Computed values

r²SCAN+rVV10 predicts that the band of the O-H stretch of hydrogen-bonded OH bonded to Hf and Si (one mode per cell) at the reacting site after the step O-H* + HfI4 → O-HfI3* + HI on hydroxylated (101) face of α-cristobalite SiO$_{2}$ with 4.9 OH nm⁻² present as single silanols (1.6 nm² cell) (remark: the product may have lower forms) has a mean length of the stretching bonds of 0.980 Å, a Cartesian force constant between the bond's two atoms (along the bond) of 41.9 eV/Å² and a hydrogen-bond length from H to O of 2.10 Å.